Q: What does HSE06 give for the N–Li complex (N<sub>O</sub>–Li<sub>i</sub>) in low quartz (silicon(IV) oxide) (net magnetization 1 μB (q = -1), 0 μB (q = -2), metastable geometry for q = -1) (remark: one charge is never the lowest (negative U); the pair isn't bound at some charges; one vibration describes it poorly; such values missed their lab check)?
A: The Huang Rhys factor (charge -1, from the geometry of charge -2) is 34, the effective phonon energy (charge -1, along the -1/-2 configuration coordinate) is 63 meV, the effective phonon energy (charge -2, along the -1/-2 configuration coordinate) is 38 meV and the emission width at 0 K (hole capture at charge -2) is 0.60 eV.

Q: What does PW6B95-D3(BJ)//ωB97X-D3(BJ) give for the gas-phase protolysis Pt(CH3)2(cod) + (CH3)2NNH2 → Pt(CH3N(CH3)NH)(CH3)(cod) + CH4 (cod: 1,5-cyclooctadiene) (remark: the same calculation in ωB97M-V missed its lab check on activation energies)?
A: The activation enthalpy at 298 K (from separated reactants, singlet path) is 139.2 kJ/mol.

Q: What does RPBE on rescaled r²SCAN geometries give for a free-standing 0.66 nm thick (0001) film of TaSi2 (space group P6222) (3 atomic layers, 300 K, current along [10-10]) (remark: not checked against measurements)?
A: The ballistic conductance per width (Fermi level shifted by -0.2 eV) is 6.41 G₀/nm, the ballistic conductance per width (Fermi level shifted by -0.1 eV) is 6.64 G₀/nm, the ballistic conductance per width (Fermi level shifted by +0.1 eV) is 5.53 G₀/nm and the ballistic conductance per width (Fermi level shifted by +0.2 eV) is 5.31 G₀/nm.

Q: What does rev-vdW-DF2 give for MoO2(acac)2 adsorbed on Mo(110) precovered with 4.6 NH per nm² (1.75 nm² cell, acac: acetylacetonate) (remark: this method missed its lab check on clean surfaces; an adsorbed state may be short-lived)?
A: The change in adsorption energy from the clean surface (positive if weaker) is 0.50 eV.

Q: What does B3LYP-D4/C-PCM give for the first intermediate in the aqueous cleavage of the Si-N bond of Si(OSiH3)2(NH2)-NHSiH3 (a cluster model of silicon oxynitride) by H3PO4 with H3O⁺ (3 further explicit waters, etchant at 1 mol/L, its parts already together, associative path; at this point: adduct)?
A: The Si-N distance (bond to the leaving group) is 1.749 Å.

Task: estimate the ωB97M-V//ωB97X-D3(BJ) result for the gas-phase dissociation Zr(NCO)(NMe2)3⁺ → Zr(NCO)(NMe2)2⁺ + NMe2 (remark: not checked against measurements).
Answer: dissociation energy at 0 K 2.37 eV

Task: estimate the DD-RSH-CAM result for a Pt-for-Al substitution (Pt<sub>Al</sub>) in cubic Ga<sub>7</sub>AlAs<sub>8</sub> (space group F-43m) (alloy with ordered site occupancies) (remark: spin-orbit coupling matters here, and is left out; less sure for a partly filled d or f shell).
Answer: transition level above valence band (+1/0) 0.34 eV, transition level below conduction band (+1/0) 1.37 eV, transition level above valence band (0/-1) 0.77 eV, transition level below conduction band (0/-1) 0.94 eV, transition level above valence band (-1/-2) 1.33 eV and transition level below conduction band (-1/-2) 0.38 eV

Task: estimate the r2SCAN result for a Ga atom (bonded to 4 O at 1.81 to 1.88 Å) (the 2nd highest in coupling of 3 such) in amorphous In-Ga-Zn-O (In:Ga:Zn = 1:3:2) (defect-free, melt-quenched sample 6) (remark: such values missed their lab check; a learned potential made the glass).
Answer: quadrupole coupling C_Q of ⁷¹Ga 15.2 MHz and field-gradient asymmetry η 0.57

Task: estimate the HSE06 on r²SCAN+rVV10 geometries result for Li-Ta co-doped wurtzite GaN with 16.7% Li and 16.7% Ta on the cation sites (cell relaxed to zero stress, single Ga<sub>32</sub>Li<sub>8</sub>Ta<sub>8</sub>N<sub>48</sub> SQS, all units switched together via the layered hexagonal phase) (remark: not checked against measurements).
Answer: switching barrier 176.8 meV per formula unit

Q: What does HSE06 give for V_N near the Si<sub>3</sub>N<sub>4</sub>/GaN(1-100) interface (3.4 Å into the GaN from interface 2, site bonded to 4 Ga) (remark: one site in one model; this method missed its lab check)?
A: The transition level above valence band of GaN (+1/0) is 2.85 eV, the transition level below conduction band of GaN (+1/0) is 0.36 eV, the transition level above valence band of amorphous Si3N4 (+1/0) is 1.86 eV, the transition level below conduction band of amorphous Si3N4 (+1/0) is 2.58 eV, the transition level above valence band of GaN (0/-1) is 2.96 eV and the transition level below conduction band of GaN (0/-1) is 0.25 eV.

Q: What does r²SCAN+rVV10 give for Mn on Bi's site in rhombohedral Bi2Se3 (space group R-3m)?
A: The unpaired electrons (charge +1) is 3, the unpaired electrons (charge 0) is 4, the unpaired electrons (charge -1) is 5, the local moment on the Mn atom (charge +1, in its PAW sphere) is 3.47 μB, the local moment on the Mn atom (charge 0, in its PAW sphere) is 3.99 μB and the local moment on the Mn atom (charge -1, in its PAW sphere) is 4.40 μB.

Q: What does rev-vdW-DF2//r²SCAN+rVV10 give for the ligand transfer Cl* + Zn(CH3)2 → CH3* + ZnCl(CH3), which hands CH3 to a top Ni atom (originally bonded to 5 Cl) on (10-14) surface of NiCl<sub>2</sub> (cell area 1.44 nm²) (remark: r2SCAN+rVV10 missed its lab check on barriers; a lower path may exist; its electronic state is in doubt; no saddle was found; the product has a lower form)?
A: The activation barrier (from the adsorbed state) is 0.86 eV and the overall barrier (largest rise from any state to a later one, desorption included) is 0.86 eV.